First-principles data

PBE gives alpha′-Ag3In [Pm-3m] a ΔH_f of 0.0 eV atom⁻¹.
LDA predicts that cubic IrPb [Pm-3m] (remark: doubtful: it includes the strain energy of another functional's geometry) has a ΔH_f of 0.6 eV atom⁻¹.
PBE gives rhombohedral PbCdSnTe4 [R3m] (remark: doubtful: it includes the strain energy of another functional's geometry) a ΔH_f of -0.2 eV atom⁻¹.
PBE+D3(BJ) predicts that orthorhombic In2GaAs3 [Imm2] has a ΔH_f of -0.2 eV atom⁻¹.
MACE-MPA-0+D3(BJ) (machine-learned potential) predicts that Na2Li2Se3S [P3m1] has a ΔH_f of -0.9 eV atom⁻¹.
BLYP predicts that tetragonal Sr2BiTaO6 [P4/mmm] has a ΔH_f of -2.6 eV atom⁻¹.
PBE predicts that hexagonal RbCa4AsO3 [P-6m2] has a ΔH_f of -1.9 eV atom⁻¹.
r²SCAN+rVV10 predicts that rhombohedral GeAs2STe3 [R3m] (remark: doubtful: it includes the strain energy of another functional's geometry) has a ΔH_f of 0.0 eV atom⁻¹.
PBE predicts that tetragonal ordered W0.5Mo0.5O3 [P4/mmm] (remark: doubtful: it includes the strain energy of another functional's geometry) has a ΔH_f of -2.0 eV atom⁻¹.
PBEsol predicts that cubic MgAg2 [Fd-3m] has a ΔH_f of -0.1 eV atom⁻¹.
MS2 predicts that monoclinic Ga4B2N3As3 [Cm] (remark: doubtful: it includes the strain energy of another functional's geometry) has a ΔH_f of 0.0 eV atom⁻¹.
revTPSS gives CaVAsO6 [Cm] (remark: doubtful: it includes the strain energy of another functional's geometry) a ΔH_f of -2.1 eV atom⁻¹.
PBEsol predicts that trigonal ordered Sc0.5Al0.5N [P3m1] has a ΔH_f of -1.5 eV atom⁻¹.
PBEsol predicts that orthorhombic SbTaSe4 [Cmmm] has a ΔH_f of -0.3 eV atom⁻¹.
AM05 predicts that Ba8Sb2AsP [Amm2] has a ΔH_f of -0.9 eV atom⁻¹.
r²SCAN gives rhombohedral Mn2OSe [R-3m] (remark: doubtful: it includes the strain energy of another functional's geometry) a ΔH_f of -1.1 eV atom⁻¹.
WC predicts that monoclinic Co3Ni [P2/m] (remark: doubtful: it includes the strain energy of another functional's geometry) has a ΔH_f of 0.0 eV atom⁻¹.
PBEsol predicts that Fe3Co2Ni [P4/mmm] has a ΔH_f of 0.0 eV atom⁻¹.
Experiment gives MoMnO4 (monoclinic, C2/m) a formation enthalpy of -1191.6 kJ/mol, or -2.0584 eV/atom (298 K). PBEsol gives orthorhombic MoMnO4 [Cmmm] a ΔH_f of -1.9 eV atom⁻¹.
BLYP gives CaPbZr2O6 [Amm2] (remark: doubtful: it includes the strain energy of another functional's geometry) a ΔH_f of -3.0 eV atom⁻¹.
PET-OMat-S (machine-learned potential) predicts that FePdB [Ima2] has a ΔH_f of 0.0 eV atom⁻¹.
vdW-DF-cx gives orthorhombic ordered Zr0.5Ti0.5Si [Pmc21] (remark: doubtful: it includes the strain energy of another functional's geometry) a ΔH_f of -0.9 eV atom⁻¹.
LAK predicts that monoclinic Al6N5P [Cm] (remark: doubtful: it includes the strain energy of another functional's geometry) has a ΔH_f of -1.3 eV atom⁻¹.
PBE predicts that tetragonal HfGa8 [I4/mmm] has a ΔH_f of -0.1 eV atom⁻¹.
PET-MAD-S 1.6 (machine-learned potential) gives tetragonal ordered Zn0.5Hg0.5La2Se4 [I-4] a ΔH_f of -1.7 eV atom⁻¹.
PBE predicts that Cu6SnGe [Pmm2] has a ΔH_f of 0.0 eV atom⁻¹.
LAK predicts that tetragonal BaZnAsF [P4/nmm] has a ΔH_f of -2.1 eV atom⁻¹.
r²SCAN gives monoclinic ordered Hf0.5Zr0.5TaSi2 [Pm] (remark: doubtful: it includes the strain energy of another functional's geometry) a ΔH_f of -0.7 eV atom⁻¹.
Experiment gives TiZrO4 (Pbcn) a formation enthalpy of -2024.1 kJ/mol (298 K). LDA gives TiZrO4 [P-4m2] (remark: doubtful: it includes the strain energy of another functional's geometry) a ΔH_f of -3.6 eV atom⁻¹.
PET-MAD-S 1.6 (machine-learned potential) predicts that cubic CsRbCuInCl6 [F-43m] has a ΔH_f of -1.6 eV atom⁻¹.
LDA gives antiperovskite Ca3PbO [Pm-3m] a ΔH_f of -1.8 eV atom⁻¹.
PBEsol predicts that trigonal YScAlN3 [P3m1] has a ΔH_f of -1.6 eV atom⁻¹.